formula & symmetry & case & method & remark & result \\
\hline
4H-SiC & P6₃mc & pair made of a Cl-on-C substitution and a B-on-C substitution, 4H polytype, charge 0, on the C site with 4 Si at 1.88 to 1.90 Å and the C site with 4 Si at 1.89 Å, atom: Cl with 4 Si at 2.22 to 2.60 Å, part of the defect & r2SCAN meta-GGA & - & ground-state Bader charge of Cl -0.91 e \\
rutile GeO₂ & - & Fe-on-Ge substitution, net spin moment: 4 μB for charge 0, 5 μB for charge -1, metastable defect configuration for charge 0 & HISS & such barriers missed their lab check, and real ones can be far lower & classical barrier to electron trapping by the defect in charge state 0, from configuration-coordinate curves 1.08 eV; Marcus barrier for conduction-band electron capture by the 0 charge state 1.64 eV; hole capture barrier Eb (classical, CCD, initial charge state q = -1) 0.01 eV; Marcus hole-capture barrier, q = -1 0.00 eV \\
Ta(NH3)Cp adsorbed on N-terminated ε-TaN(10-11) & - & - & rev-vdW-DF2 & - & minimum bond length from adsorbed-species tantalum to surface nitrogen 1.98 Å; shortest Ta_ads–Ta_surf distance 2.85 Å; minimum bond length from adsorbed-species carbon to surface tantalum 2.32 Å; maximum C–C bond distance in the adsorbate 1.54 Å; longest intra-adsorbate Ta-C bond length 2.40 Å; r(Ta–N) within the adsorbate 2.35 Å \\
the reaction (CH3)3CNH2* → (CH3)3CNH* + H* on Mo(110) precovered with 2.7 CH2CHCH2 per nm² & - & 1.12 nm² cell & harmonic transition-state theory on r2SCAN+rVV10//rev-vdW-DF2 & the same calculation in rev-vdW-DF2 missed its lab check on clean surfaces' barriers; the barrier may be too high, as the path starts above the reactants' lowest state; any barrier to entering the layer is left out; may be too fast, as any rise to the separated fragments isn't counted & decadic logarithm of the reactive sticking coefficient at 300 °C in the absence of blocking by the layer -2.7 \\
reaction Ni(iPr-dad)2* → Ni(iPr-dad)* + iPr-dad* on Al/Ni-terminated NiAl(110) precovered with 21.9 Ni per nm² & - & 1.64 nm² cell, iPr-dad: 1,4-diisopropyl-1,4-diazabutadiene & optB88-vdW//rev-vdW-DF2 & the same calculation in rev-vdW-DF2 missed its lab check on clean surfaces' barriers; the barrier may be far too high, as the path may not begin at the reactant's lowest pose; the program warned about an electronic state; DFT didn't follow the whole path; it binds differently on the clean surface; the clean surface's value is doubtful & ΔEa,app (covered − clean), with gas-phase reference states -1.43 eV \\
CH₃CH₂I* dissociation to CH₂CH₂I* + H* on PF₃/Rh(111) with 3.0 PF₃ species/nm² & - & lateral cell area: 1.01 nm² & r2SCAN+rVV10//rev-vdW-DF2 & the same calculation in rev-vdW-DF2 missed its lab check on clean surfaces' barriers; an adsorbed state may be short-lived; the slab's lower magnetic state isn't used; further bonds break past the saddle & activation barrier for the back reaction starting from separately adsorbed products 0.61 eV \\
Mo substituting for Al at the Σ5 (210)[001] symmetric tilt grain boundary in CsCl-type RuAl & - & 2.51 solute atoms per nm² & LAK + Landauer transport & the same calculation in r2SCAN missed its lab check on pure metals' clean boundaries; the solute hardly binds there; the solute's site lies off the boundary plane; may not be converged & solute-induced increase in specific grain boundary resistance 0.53 fΩ m²; specific resistance (resistance × area) 2.48 fΩ m²; 1 − T̄ (T̄ = mean electron transmission probability) 76.8 %; Landauer–Büttiker conductance per unit area 0.3093 ×10¹⁵ S/m² \\
single Pt adatom at an A step (with a square microfacet) of Zn(0001) & - & - & r2SCAN+rVV10 & this method missed its lab check on metal adatoms; the adatom is metastable, as it's lower once it enters or rearranges the surface & step-foot adsorption energy, E_ads = E(slab+atom) − E(slab) − E(atom) -6.156 eV \\